Formula  Space group  Method  Remark  Formation energy per atom [eV per atom]
Ti4CoHg3  P4/mmm  HSE06 hybrid DFT  -  -0.23
Mg2PbO4  C2/m  WC  doubtful: it includes the strain energy of another functional's geometry  -1.90
LiLaSe2  R-3m  AM05  -  -1.76
BaPb2Ta2O8  R3m  SevenNet-l3i5+D3(BJ) (machine-learned potential)  -  -2.34
KAcCl4  Imma  MACE-MPA-0 (machine-learned potential)  -  -2.43
Co8Fe4GaSi3  Pm-3m  r2SCAN meta-GGA  -  -0.41
Ga3AlNP3  Pmm2  DFT (PBEsol)  -  -0.43
MgCu3S2Se2  R3m  MACE-MPA-0 (machine-learned potential)  -  -0.38
TmBi2O4Cl  P4/mmm  SevenNet-l3i5 (machine-learned potential)  -  -2.07
BaSrPt2Al3  Cm  PET-OMat-S (machine-learned potential)  -  -0.77
MgCoGe  P4/nmm  RPA@r²SCAN  doubtful: it includes the strain energy of another functional's geometry  -0.26
Ga6N2P3Sb  Pm  HSE06 hybrid DFT  doubtful: it includes the strain energy of another functional's geometry  -0.22